Calculated properties

AlTi in P-6m2, superlattice with 1/1 periodicity / DFT (LDA) / total magnetic moment per atom 0.0 μ_B/atom
F$_2$Ti in Fm-3m / DFT-r2SCAN / total magnetic moment per atom 0.7 μ_B/atom
HfN$_4$V$_2$Zr in P4/mmm / HSEsol / total magnetic moment per atom 0.5 μ_B/atom
MoIrCo2 in P4/mmm, on the lattice of TaIrCo2 / DFT-PBE / total magnetic moment per atom 0.2 μ_B/atom
L10 GaTi in P4/mmm, fixed TiAl cell / DFT-PBE / total magnetic moment per atom 0.0 μ_B/atom
Ag$_2$NiRh in P4/mmm / WC / total magnetic moment per atom 0.3 μ_B/atom
C$_2$TaV in P-6m2, fixed TaNbC$_2$ cell / DFT-PBEsol / total magnetic moment per atom 0.2 μ_B/atom
GeNiTi in F-43m, fixed TiPtGe cell / DFT-PBEsol / total magnetic moment per atom 0.0 μ_B/atom
AgFe in P4/mmm / DFT-PBEsol / total magnetic moment per atom 1.4 μ_B/atom
LiNi$_2$Si in Fm-3m, fixed LiCu$_2$Si cell / DFT-PBEsol / total magnetic moment per atom 0.0 μ_B/atom
Sb$_2$V in I4/mcm, fixed TiSb$_2$ cell / DFT-PBEsol / total magnetic moment per atom 0.1 μ_B/atom
H$_2$V in Fm-3m, fixed NbH$_2$ cell / DFT (LDA) / total magnetic moment per atom 0.0 μ_B/atom